## SnGaFe in I4mm
r2SCAN meta-GGA results
mean formation energy of a set of vacancies: 0.11 eV

## RhCo₄ in I4/m
r2SCAN meta-GGA results
mean formation energy of a set of vacancies: 1.55 eV

## Ir₂Ni in Immm
r2SCAN meta-GGA results
mean formation energy of a set of vacancies: 1.65 eV

## Ru in Fm-3m
r2SCAN meta-GGA results
mean formation energy of a set of vacancies: 2.63 eV